A neutral silver-on-magnesium antisite defect (Ag_Mg) in intermetallic MgAg5Zn2 in No. 140 (32-atom supercell, referenced to the pure elements) was studied in GGA-PBEsol (remark: doubtful), where its formation energy equals 0.58 eV.
A neutral germanium-on-carbon antisite defect (Ge_C) in C1 Ge3 Lu5 in No. 193 (36-atom supercell, referenced to the pure elements) was studied in r2SCAN+SOC (remark: doubtful: it includes the strain energy of another functional's geometry), where its formation energy equals 0.31 eV.
Within MACE-MPA-0 (machine-learned potential), a neutral Mg vacancy in Mg3Y3IrAgCu in P3 (27-atom cell, from the pure elements) is found to have a formation energy of 1.40 eV.
Within BEEF-vdW, a neutral vacancy on the oxygen sublattice (V_O) (site 1 of 2) in Ir1 La2 O2 P2 Rh1 in No. 115 (32-atom supercell, referenced to the pure elements) (remark: doubtful: it includes the strain energy of another functional's geometry) is found to have a formation energy of 5.33 eV.
Within SevenNet-0 (machine-learned potential), a neutral Rh vacancy in MnRhNiGa in F-43m (32-atom cell, from the pure elements) is found to have a formation energy of 1.23 eV.
A neutral Ni vacancy (site 1 of 3) in CoNi3Ge4 in Pm (32-atom cell, from the pure elements) was studied in DFT-LDA (remark: doubtful: it includes the strain energy of another functional's geometry), where its formation energy equals 1.37 eV.
Within r2SCAN+D3(BJ)-ATM, a neutral oxygen self-interstitial (O_i) in Ba1 O12 Sc2 Se4 in No. 2 (38-atom supercell, referenced to the pure elements) (remark: doubtful: it includes the strain energy of another functional's geometry) is found to have a formation energy of -0.12 eV.
A neutral Ir-on-Ag antisite (site 2 of 3) in Sc6IrAg5 in C2/m (36-atom cell, from the pure elements) was studied in MACE-MPA-0 (machine-learned potential), where its formation energy equals -1.59 eV.
Within r2SCAN meta-GGA, a neutral vacancy on the carbon sublattice (V_C) in C1 S1 Sc2 in No. 166 (28-atom supercell, referenced to the pure elements) is found to have a formation energy of 1.53 eV.
Within rVV10, the neutral oxygen interstitial (O_i) in Ga1 In7 S2 Se6 in No. 6 (32-atom supercell, referenced to the pure elements) is found to have a formation energy of -2.20 eV.
The neutral helium interstitial (He_i) in zinc indium fluoride ZnInF5 in No. 15 (28-atom supercell, referenced to the pure elements) was studied in r2SCAN meta-GGA, where its formation energy equals 0.34 eV.
The neutral argon interstitial (Ar_i) in Ag1 Se3 Sn2 Te1 in No. 166 (28-atom supercell, referenced to the pure elements) was studied in OFR2 (remark: doubtful: it includes the strain energy of another functional's geometry), where its formation energy equals 0.55 eV.
A neutral vacancy on the palladium sublattice (V_Pd) (11-fold site) in As2 P1 Pd8 in No. 2 (33-atom supercell, referenced to the pure elements) was studied in BEEF-vdW (remark: doubtful: it includes the strain energy of another functional's geometry), where its formation energy equals 0.27 eV.
A neutral W-on-Ga antisite in WGa4 in Im-3m (25-atom cell, W-rich) was studied in PET-OMat-S (machine-learned potential), where its formation energy equals 3.54 eV.
A neutral Te vacancy (site 3 of 4) in HgZn3Te4 in Pm (32-atom cell, from the pure elements) was studied in HSE06 hybrid DFT (remark: doubtful: it includes the strain energy of another functional's geometry), where its formation energy equals 2.14 eV.
Within r2SCAN meta-GGA, a neutral indium self-interstitial (In_i) in intermetallic Mg12PtIn3 in No. 123 (32-atom supercell, referenced to the pure elements) is found to have a formation energy of 1.28 eV.
A neutral C vacancy in Nb2InC MAX phase in P63/mmc (32-atom cell, from the pure elements) was studied in r2SCAN+rVV10 (remark: doubtful: it includes the strain energy of another functional's geometry), where its formation energy equals 2.39 eV.
A neutral niobium-on-molybdenum antisite defect (Nb_Mo) in C1 Mo1 N1 Nb1 in No. 187 (32-atom supercell, referenced to the pure elements) was studied in PET-MAD-S 1.6 (machine-learned potential), where its formation energy equals -1.42 eV.
Within HSE06 hybrid DFT, a neutral vacancy on the titanium sublattice (V_Ti) in intermetallic TiRhCu4 in No. 216 (24-atom supercell, referenced to the pure elements) (remark: doubtful: it includes the strain energy of another functional's geometry) is found to have a formation energy of 3.38 eV.
Within r2SCAN meta-GGA, a neutral aluminum-on-titanium antisite defect (Al_Ti) (site 4 of 5) in intermetallic Ti5Cu3Al2 in No. 156 (40-atom supercell, referenced to the pure elements) is found to have a formation energy of -0.97 eV.
A neutral N interstitial in HfTa4Nb2C7 in C2/m (28-atom cell, from the pure elements) was studied in HSE06 hybrid DFT (remark: doubtful: it includes the strain energy of another functional's geometry), where its formation energy equals 3.88 eV.
The neutral helium interstitial (He_i) in I1 Mg1 O6 Tl1 in No. 149 (27-atom supercell, referenced to the pure elements) was studied in GGA-PBEsol, where its formation energy equals 0.75 eV.
A neutral copper self-interstitial (Cu_i) in As1 Cu1 Se1 in No. 62 (24-atom supercell, referenced to the pure elements) was studied in GGA-PBEsol, where its formation energy equals 1.13 eV.
Within HSE06 hybrid DFT, a neutral Sr vacancy (15-fold site) in Sr3Ga3Al2 in P21/m (32-atom cell, from the pure elements) (remark: doubtful: it includes the strain energy of another functional's geometry) is found to have a formation energy of 2.12 eV.
A neutral vacancy on the tungsten sublattice (V_W) in manganese tungsten oxide MnWO4 in No. 13 (24-atom supercell, referenced to the pure elements) was studied in GGA-PBEsol, where its formation energy equals 6.05 eV.
Within HSE06 hybrid DFT, a neutral Si vacancy in Ge5Si in R32 (48-atom cell, Ge-rich) (remark: doubtful: it includes the strain energy of another functional's geometry) is found to have a formation energy of 3.45 eV.
Within MACE-MPA-0 (machine-learned potential), a neutral zinc-on-cadmium antisite defect (Zn_Cd) (next to 4 S) in Cd2 S5 Se1 Zn4 in No. 8 (36-atom supercell, referenced to the pure elements) is found to have a formation energy of -0.40 eV.
A neutral Cd vacancy (site 1 of 3) in Cd3ZnS2Te2 in Pm (32-atom cell, from the pure elements) was studied in HSE06 hybrid DFT (remark: doubtful: it includes the strain energy of another functional's geometry), where its formation energy equals 3.98 eV.
Within MACE-MPA-0 (machine-learned potential), a neutral vacancy on the tellurium sublattice (V_Te) (site 4 of 6) in Ge2 Sn1 Te3 in No. 8 (36-atom supercell, referenced to the pure elements) is found to have a formation energy of 2.15 eV.
Within PET-OMat-S (machine-learned potential), a neutral iridium-on-titanium antisite defect (Ir_Ti) in intermetallic TiIr5 in No. 65 (36-atom host supercell, Ir-rich regime) is found to have a formation energy of 0.12 eV.
A neutral vacancy on the zirconium sublattice (V_Zr) (site 2 of 2) in hafnium zirconium nitride Hf3Zr4N7 in No. 146 (28-atom supercell, referenced to the pure elements) was studied in mBEEF (remark: doubtful: it includes the strain energy of another functional's geometry), where its formation energy equals 1.65 eV.
Within PET-OMat-S (machine-learned potential), a neutral Ca vacancy (next to 5 Ag, 6 Ca and 3 Rh) in Ca4RhAg3 in R-3m (32-atom cell, from the pure elements) is found to have a formation energy of 1.50 eV.